Computed values

r²SCAN+rVV10 run on bare molybdenum(110), trimethylgallium adsorbed on a full inhibitor layer of butanethiol (bound by BuSH → C4H9S* + ½ H2; 5.9 per nm²), less one molecule per cell,, supercell area of 1.54 nm² finished: shortest distance from the molecule's Ga to an inhibitor's H = 3.01 Å, height of the precursor's Ga above the undisturbed layer's top heavy atom = 2.2 Å, net Bader charge of the adsorbed molecule = 0.00 e